DFT (LDA) run on monoclinic ReWS4 in Pm, free-standing 2D crystal, 1L finished: vacuum work function = 4.58 eV
DFT-HSE06 run on PbGeSe2 in Pmn21 finished: theoretical band gap = 0.93 eV
DFT-PBEsol run on trigonal CoNiSbI in P3m1 finished: atomic volume = 17.6 Å³/atom
PBE+D3(BJ) run on trigonal InGa2Se3 in P3m1, neutral missing indium atom (v_{In}) (site 2 of 2), supercell size: 36 atoms finished: mean outward NN displacement Δr around the defect = -0.666 Å, displacement d_max of the most displaced host atom = 1.289 Å
DFT-PBE run on orthorhombic NbW2Mo2 in Fmmm, (010) facet, 9.0 Å thick film finished: theoretical band gap = 0.00 eV
DFT-PBE run on monoclinic AuAlSb4O12 in P2/m, neutral missing antimony atom (v_{Sb}) (site 1 of 2), supercell size: 36 atoms finished: electronic DOS in a window of about ±0.4 eV centered on the Fermi energy = 0.185 states/eV per atom
DFT-r2SCAN run on AlSc4N5 in R-3m, neutral Al vacancy, 40-atom cell, from the pure elements finished: ΔEf = 8.45 eV
DFT-PBE run on HfSiO4 in I-4m2, (100) surface, 7.5 Å film finished: ⟨dNN⟩ = 1.808 Å, vertical distance between the film's topmost and bottommost nuclei = 6.219 Å, shortest interatomic contact = 1.639 Å